DFT results

- clean wurtzite ZnO(10-10) slab, ordered monolayer of the sulfonic acid C4H10O3S (R-SO3H → RSO3* + H*, R = butyl, H* on a surface anion), grafting density 2.39 molecules/nm², 2 per simulation cell: rev-vdW-DF2 (remark: this kind of calculation missed its lab check; such tilts were far too large) average tail tilt angle from the surface normal 75 °
- Sb2Te3 (antimony tritelluride), struck Te lattice atom, tetradymite structure, PKA bonded to 6 Sb, 140-atom supercell at 0 K, r2SCAN+rVV10 lattice constants, recoil direction [-0.35 1 -0.65 0.03], 36° off the nearest bond direction, impact parameter 0.9 Å to the Te atom 4.2 Å ahead, single trajectory at a PKA energy of 10.9 eV: r²SCAN molecular dynamics number of displaced atoms remaining (interstitial, off-site or antisite) 1, number of atoms that replaced another atom of the same element 0.00, final displacement of the primary knock-on atom 0.1 Å
- amorphous In-Ga-Zn oxide (In:Ga:Zn = 1:4:1), O atom (bonded to 3 Ga; to 1 In and 2 Ga without the defect; 3.26 Å from the defect) at an O vacancy holding one H (charge -1; as H on metal; the missing O was bonded to 1 In, 1 Ga and 1 Zn; nearest metals Ga at 1.7 Å, In at 2.0 Å, Zn at 2.2 Å, Ga at 3.2 Å and Ga at 3.7 Å): HSE06 on r²SCAN geometries (remark: such values missed their lab check; a learned potential made the glass; metals trap two of the electrons, and in HSE06 such forms are almost never as stable as charge +1) ¹⁷O C_Q 6.47 MHz
- second intermediate in the aqueous cleavage of the Si-Si bond of SiH2F-SiH3 (a cluster model of silicon) by NH2O⁻, 3 further explicit waters, etchant at 1 mol/L, associative path; at this point: adduct: ωB97M-V/SMD//B3LYP-D4 Si-Si WBO (bond to leaving group) 0.81, q_IAO(central Si) 1.03 e, charge of the departing Si atom in the intrinsic atomic orbital basis 0.17 e
- bare, unpassivated (001) surface of the monoclinic polymorph of HfO2, C atom (bonded to 3 H and N; one of 2 alike) of intact adsorbed SiMe3(NMe2), coverage = 0.95/nm2: HSE06 ΔSCF on r²SCAN+rVV10 geometries (remark: not checked against measurements; the surface is metastable, as it has a lower form; a bond of the surface opens) C 1s core-level shift (CLS) from the C site with 3 H and one N as nearest neighbors in an isolated DMATMS molecule 0.31 eV
- zinc-blende GaP in F-43m, vacancy of P next to interstitial H, charge +1, spin 1/2, about Cs symmetry, nucleus: Ga with 1 H at 1.60 Å and 3 P at 2.35 to 2.36 Å, 3.91 Å from the atom with the most spin: r²SCAN on HSE06 geometries (remark: this charge is never the stable one) N↑ − N↓ in the atom's Voronoi cell 0.034 electrons
- fully strained Al0.25Ga0.75N epilayer on GaN(0001), Ga atom (bonded to 3 N at 1.94 Å; 2.0 Å from the defect's centre; 6.1 Å into the Al0.25Ga0.75N from the interface at the N face (000-1) of GaN) at an N vacancy (charge +1; 6.1 Å into the Al0.25Ga0.75N from the interface at the Ga face (0001) of GaN) in a stack: r²SCAN ΔSCF on HSE06 geometries (remark: atoms' shifts narrowly missed their lab check; one small model of the interface; the alloy is an ordered stand-in; includes this model's interface dipole) Ga 2p CLS vs. the mean BE in the defect-free GaN interior 0.60 eV
- amorphous Si2N2O with 1.7 NH2, 3.4 OH and 3.4 NH per nm², surface Si atom (bonded to 2 O and N, and to O of the adsorbate; 1.7 Å below the adsorbate-free surface's top heavy atom) beside reacted O3 (split into O2 (on Si) and H2NO (with NH2 from the slab, with no bond to the surface)), coverage 0.85 per nm²: PBEsol ΔSCF on r²SCAN+rVV10 geometries (remark: its lab check passed, but had no case like this; one small patch, and a learned potential made the glass; the surface is metastable, as it has a lower form; other products may be lower) Si 2p3/2 BE (vs. E_vac of the adsorbate-free surface, one-point calibration to experiment) 107.11 eV, Si 2p3/2 chemical shift referenced to the substrate's own Si 2p3/2 line 0.65 eV